Simulation summary

HSE06 on r2SCAN geometries predicts that an O atom (bonded to 2 In and 1 Zn; 3.81 Å from the defect) at an O vacancy (charge 0; the missing O was bonded to 2 In, 1 Ga and 1 Zn; nearest metals Ga at 2.0 Å, Zn at 2.5 Å, In at 2.6 Å, In at 2.9 Å and Zn at 3.3 Å) in reduced-density amorphous InGaZnO4 (ρ = 4.75 g cm⁻³) (remark: such values missed their lab check; a learned potential made the glass) has an oxygen-17 quadrupolar coupling C_Q of 5.16 MHz.